binary-encounter-Bethe (BEB) theory on Hartree-Fock orbitals with an ωB97M-V threshold gives gaseous AlCp (name: (cyclopentadienyl)aluminium) (remark: not checked against measurements) a total cross section for ionization by electron impact at 10 eV of 0.970 Å², a total cross section for ionization by electron impact at 12 eV of 2.38 Å², a total cross section for ionization by electron impact at 15 eV of 4.11 Å², a total cross section for ionization by electron impact at 20 eV of 7.01 Å², a total cross section for ionization by electron impact at 30 eV of 11.0 Å² and a total cross section for ionization by electron impact at 50 eV of 13.8 Å².
r2SCAN with semicore states gives a Ga atom (bonded to 4 O at 1.79 to 1.90 Å) in amorphous InGaZnO4 of low density (5.53 g/cm³) (defect-free, quenched sample 8) (remark: such values missed their lab check; a learned potential made the glass) a ⁷¹Ga quadrupolar coupling constant C_Q of -17.0 MHz.
transition-state theory with Eckart tunneling on PBE0-D3(BJ)//ωB97X-D3(BJ) predicts that the gas-phase reaction Hf(CH3O)3Cp + B(OH)(OSiH3)2 → Hf(OB(OSiH3)2)(CH3O)2Cp + CH3OH (second reactant: a molecular model of boron's hydroxyl; surface modeled: silica) (remark: not checked against measurements; overstated, as the saddle lies below the reactants) has a log10 k at 100 °C (high-pressure limit, k in cm³ molecule⁻¹ s⁻¹) of -15.5, a log10 k at 200 °C (high-pressure limit, k in cm³ molecule⁻¹ s⁻¹) of -16.0, a log10 k at 300 °C (high-pressure limit, k in cm³ molecule⁻¹ s⁻¹) of -16.2 and a log10 k at 400 °C (high-pressure limit, k in cm³ molecule⁻¹ s⁻¹) of -16.3.
optB88-vdW//r2SCAN+rVV10 gives the reaction C4H11O2Si* + H* → C4H10 + H2O2Si* at a full inhibitor layer of butyltrihydroxysilane (bound by Si(nBu)(OH)3 + H* → SiC4H11O2* + H2O; 2.8 per nm²) on amorphous SiO2 with 4.1 OH/nm² (1.45 nm² periodic slab model) (remark: r2SCAN+rVV10 missed its lab check on layers' densities and losses; one patch of a glass that a learned potential made; the slab has a lower form) a heat of reaction at the DFT energy level (ΔE), to adsorbed products of -0.85 eV, an energy change of reaction, with the gaseous product released from the surface of -0.31 eV and a desorption energy E_des of the gas-phase product of 0.54 eV.
transition-state theory on rev-vdW-DF2//r2SCAN+rVV10 gives the reaction AlMe2(OiPr) → C5H12AlO* + H* (by C-H scission; AlMe2(OiPr) = isopropoxodimethylaluminium) at a full inhibitor layer of acetylacetone (enol) (bound by Hacac → C5H7O2* + ½ H2; 2.7 per nm²) on clean copper (111) surface (1.48 nm² supercell, gas pressure 10 Pa) (remark: not checked against measurements; the inhibitors move aside, over an unknown barrier; with estimated vibrations) a log10 of the rate constant from the adsorbed state in s⁻¹ at 250 °C of -7.4.
rev-vdW-DF2 gives cyclic CH2CH2CH2CH2CH2CH adsorbed on the Ru(10-11) surface a shortest C–Ru bond length between adsorbate and surface of 2.19 Å, a shortest H–Ru bond length between adsorbate and surface of 1.87 Å, a C–H bond length in the adsorbate of 1.18 Å and a longest C-C bond length in the adsorbate of 1.54 Å.
PBE0-D3(BJ) predicts that gaseous Sb(nPr)3 has a dipole moment μ of 0.87 D, an energy of the highest-lying occupied molecular orbital of -6.18 eV, a theoretical HOMO-LUMO energy gap of 5.97 eV, a ZPE of 737.8 kJ/mol, a standard molar entropy at 298 K of 518 J/(mol K) and a harmonic wavenumber of the strongest infrared band of 3115 cm⁻¹.
CCSD(T)//ωB97X-D3(BJ) predicts that the gas-phase dissociative electron attachment e⁻ + Si(iPr)F3 → Si(iPr)F2 + F⁻ (remark: not checked against measurements) has an E_th (thermochemical, 0 K) of 3.73 eV.
r2SCAN+rVV10 predicts that polar orthorhombic (Pca21) ZrO2 with La on 12.5% of the cation sites and compensating vacancies on 3.12% of the O sites ((001) film at +2% biaxial strain, one quasi-random Zr28La4O62 cell) (remark: not checked against measurements; the polar phase is strongly distorted) has an a lattice parameter of 5.380 Å, a b of 5.243 Å and a unit-cell edge c of 5.133 Å.
r2SCAN-D4//ωB97X-D3(BJ) predicts that the gas-phase dissociative ionization e⁻ + nPrCOOH → CH3CH2CH2CO⁺ + OH + 2 e⁻ (parent molecule: butyric acid) has an E_th (thermochemical, 0 K) of 11.24 eV.
PW6B95-D3(BJ)//ωB97X-D3(BJ) predicts that the product complex (PC) for the ligand exchange ZrF4(g) + AlH(CH3)2(g) → ZrHF3(g) + Al(CH3)2F(g) (total electron spin 0) (remark: not checked against measurements) has a relative enthalpy at 298 K (vs. separated reactants) of -117.6 kJ/mol.
RPBE on r2SCAN+rVV10 geometries gives Mn adatom on free-standing 1L 1H-WSe2 with one V_W point defect (remark: the same calculation in r2SCAN+rVV10 missed its lab check) a binding energy at the most stable site, relative to the free atom (positive = bound) of 7.12 eV, an E_TS (through-sheet penetration, free atom = 0) of -6.93 eV, a lowest-energy-site energy with respect to an adatom on the pristine monolayer of -7.20 eV and a transition-state energy for passing through the sheet, relative to an adatom on the pristine sheet of -7.02 eV.